Calculated properties

- Pt₅PdSe₁₂ (platinum palladium selenide) [C2/m], Br_Se defect (site 4 of 4), substitution level 1/24: HSE06+D3(BJ) electronic density of states near the Fermi level (within about 0.4 eV) 0.115 states/eV per atom
- La4SbSe3 [Pmmm]: OFR2 electronic density of states near the Fermi level (within about 0.4 eV) 0.595 states/eV per atom
- GeSi6C6Sn [Cm], neutral Si vacancy (site 5 of 6), 28-atom cell: optB88-vdW electronic density of states near the Fermi level (within about 0.4 eV) 0.039 states/eV per atom
- Sc₄IrNi₂Zn intermetallic [R-3m], Vac_Zn× defect, 32-atom supercell: rMS-RPBEl electronic density of states near the Fermi level (within about 0.4 eV) 0.613 states/eV per atom
- Ca₄AuAg₂ intermetallic [R-3m]: HSE06 electronic density of states near the Fermi level (within about 0.4 eV) 0.584 states/eV per atom
- Zr6AlC4 [P21/m]: r²SCAN+SOC electronic density of states near the Fermi level (within about 0.4 eV) 0.339 states/eV per atom
- Sr2Au6Ge3 [P31m]: r²SCAN+SOC electronic density of states near the Fermi level (within about 0.4 eV) 0.372 states/eV per atom
- MnHfAs₂ (manganese hafnium arsenide) [P-3m1], Si_As defect (next to 3 Hf and 3 Mn), substitution level 1/16: r2SCAN electronic density of states near the Fermi level (within about 0.4 eV) 0.318 states/eV per atom, spin polarisation near the Fermi level 2.59 %, maximum local spin moment 4.158 μ_B
- Sr₂Rh₄NiSb₃ (strontium rhodium nickel antimonide) [P-4m2], Vac_Sr× defect, 30-atom supercell: HSEsol electronic density of states near the Fermi level (within about 0.4 eV) 0.491 states/eV per atom, spin polarisation near the Fermi level -5.26 %, maximum local spin moment 1.116 μ_B
- LaIr₂SnGe (lanthanum iridium tin germanide) [Cmme], Co_Ir defect (5-fold site), substitution level 1/12: r²SCAN+rVV10 electronic density of states near the Fermi level (within about 0.4 eV) 0.560 states/eV per atom
- TiFeSi [P-62m], neutral Si-on-Ti antisite, 27-atom cell: r2SCAN (remark: doubtful) electronic density of states near the Fermi level (within about 0.4 eV) 0.574 states/eV per atom, spin polarisation near the Fermi level -10.33 %, net μ_spin per cell 10.3 μ_B, maximum local spin moment 2.318 μ_B
- Ba4Au3Al [Pmm2], neutral Ba vacancy (site 4 of 4), 32-atom cell: r²SCAN+SOC electronic density of states near the Fermi level (within about 0.4 eV) 0.716 states/eV per atom